First-principles data

Task: estimate the HSE06 result for the (H(i) + V(Si)) complex in zinc-blende Si0.5Ge0.5 (an ordered alloy, charge -1, spin 1, about C3v symmetry, nucleus: Ge with 3 Si at 2.40 to 2.43 Å and 1 H at 2.74 Å, with the most spin, mean of 3 alike) (remark: the isotropic part lacks core polarization).
Answer: ⁷³Ge Fermi contact hyperfine interaction -104 MHz and b(⁷³Ge) (hyperfine tensor with A∥ = a + 2b) -7.05 MHz

Q: What does r2SCAN on HSE06 geometries give for the (V(Ge) + B(Ge)) complex in diamond-cubic Ge (at the measured lattice, charge 0, spin 1/2, about Cs symmetry, nucleus: Ge with 4 Ge at 2.45 to 2.48 Å, 5.95 Å from the atom with the most spin, mean of 2 alike) (remark: sensitive to the k-mesh; rough, as it's sensitive to the k-mesh; the isotropic part lacks core polarization)?
A: The ⁷³Ge Fermi contact hyperfine interaction is -18.5 MHz and the b(⁷³Ge) (hyperfine tensor with A∥ = a + 2b) is -1.36 MHz.